Simulation summary

Q: What does DFT-HSE06 give for KAcCl4 [R-3m]?
A: The calculated band gap is 6.65 eV.

Task: estimate the r²SCAN+rVV10 result for hexagonal La6CoSn2 [P-62m] (ε_biax = -0.75% in the (0001) plane).
Answer: V/N 30.0 Å³/atom

Q: What does DFT-r2SCAN give for Ti2Ni2SiGe [P21/m] (at 8 GPa)?
A: The cell length a is 6.086 Å, the cell length b is 3.627 Å, the unit cell dimension c is 6.955 Å, the density is 6.788 g cm⁻³ and the average nearest-neighbour interatomic distance is 2.373 Å.

Task: estimate the DFT (LDA) result for orthorhombic In4AlP4Sb [Imm2].
Answer: calculated band gap 0.21 eV

Task: estimate the HSEsol result for triclinic C6H18N8O6S2 [P-1] (ε_biax = -2.4% in the (001) plane).
Answer: calculated band gap 4.19 eV

Q: What does DFT-r2SCAN give for A15 Mo3Ge (pressurized to 1.5 GPa)?
A: The near-Fermi-level density of states (DOS, window half-width ≈ 0.2 eV) is 0.495 states/eV per atom.

Q: What does SevenNet-l3i5 (machine-learned potential) give for tetragonal GdLi2Au3 [P4/mmm]?
A: The V/N is 18.9 Å³/atom.

Task: estimate the r²SCAN+D3(BJ) result for monoclinic Ti2HfS4Se2 [Cm] (pressurized to 8 GPa).
Answer: near-Fermi-level density of states (DOS, window half-width ≈ 0.2 eV) 0.138 states/eV per atom